First-principles data

PBEsol run on HfSi4C5 (space group I-4) finished: calculated band gap Eg = 1.73 eV
PBEsol run on orthorhombic InN₂Sc (space group Cmmm, No. 65) finished: electron effective mass = 0.17 m0
LDA run on SeSnTe, two-dimensional structure finished: DOS near EF (about ±0.2 eV) = 0.409 states/eV per atom
PBE+D3(BJ) run on rock-salt potassium fluoride, uniaxial strain ∥ [111]: +0.5% finished: total energy per atom referenced to zero strain = 0.052 meV atom⁻¹, uniaxial tensile stress (negative in compression) = 0.177 GPa
PBE run on cubic Cs₂F₆InRb (space group Fm3̄m, No. 225) finished: mass density = 4.306 g/cm3, mean nearest-neighbour distance = 2.434 Å, cell parameter a = 9.637 Å, average In-site bond length (6 nearest neighbors) = 2.114 Å
PBEsol run on AgGa (space group R-3m) finished: mass density = 8.900 g/cm3, mean nearest-neighbour distance = 2.789 Å, cell parameter a = 2.941 Å, unit cell dimension c = 13.27 Å, average Ga-site bond length (12 nearest neighbors) = 2.865 Å
rSCAN run on C15 Al₂Ca (space group Fd3̄m, No. 227) (remark: doubtful: it includes the strain energy of another functional's geometry) finished: formation energy per atom = -0.38 eV atom⁻¹; vs experimental value: formation enthalpy -100 kJ/mol
PBE+D3 run on Bi₂O₄Sr, two-dimensional structure, biaxially strained in plane by +1.5% finished: calculated band gap Eg = 2.80 eV